Calculated properties

bare monoclinic ZrO2(-111), I atom (bonded to Zr of the surface; accepting an H bond from O) of reacted HI (split into I (on Zr) and H (on O)), coverage 0.75 per nm²; PBEsol ΔSCF on r²SCAN+rVV10 geometries (remark: not checked against measurements; other products may be lower); I 3d5/2 binding energy shift relative to I bonded to H in gas-phase HI -3.45 eV
α-cristobalite SiO2(101) with 4.9 single silanols per nm², I atom (bonded to Ga; accepting an H bond from O; one of 3 alike) of intact adsorbed GaI3, coverage 0.61 per nm²; HSE06 ΔSCF on r²SCAN+rVV10 geometries (remark: not checked against measurements); I 3d5/2 binding energy shift relative to I bonded to Ga in gas-phase GaI₃ -0.91 eV
bare GaN(10-10), I atom (bonded to Si, and to Ga of the surface; one of 2 alike) of intact adsorbed SiH2I2, coverage 1.01 per nm²; PBEsol ΔSCF on r²SCAN+rVV10 geometries (remark: not checked against measurements; at best metastable, as a reacted form is lower); I 3d5/2 binding energy shift relative to I bonded to Si in gas-phase SiH₂I₂ -0.31 eV
hydroxylated anatase TiO₂ (001) facet with 4.7 singly coordinated OH groups per nm², I atom (in I2Ti; bonded to Ti; accepting an H bond from O; one of 2 alike) of the adsorbed product of the step O-H* + O-TiI3* → (O)2TiI2* + HI (earlier: TiI4 binds at O-H and loses I as HI), adsorbate coverage of 0.78 per nm²; HSE06 ΔSCF on r²SCAN+rVV10 geometries (remark: not checked against measurements; the real surface's full reconstruction is left out; the product may have lower forms); core-level I 3d5/2 binding-energy shift (relative to I bonded to Ti in gaseous titanium tetraiodide) -1.07 eV
bare Ge(100), with buckled dimers (p(2×2)), I atom (in I2Si; bonded to Si, and to Ge of the surface; one of 2 alike) of reacted SiI4 (split into I2Si (on Ge) and 2 × I (on Ge)), coverage 0.78 per nm²; PBEsol ΔSCF on r²SCAN+rVV10 geometries (remark: not checked against measurements; other products may be lower); I 3d5/2 binding energy shift relative to I bonded to Si in gas-phase SiI₄ -1.96 eV
bare monoclinic HfO2(-111), I atom (bonded to Hf, and to 2 Hf of the surface) of intact adsorbed HfI4, coverage 0.76 per nm²; HSE06 ΔSCF on r²SCAN+rVV10 geometries (remark: not checked against measurements); I 3d5/2 binding energy shift relative to I bonded to Hf in gas-phase HfI₄ -1.64 eV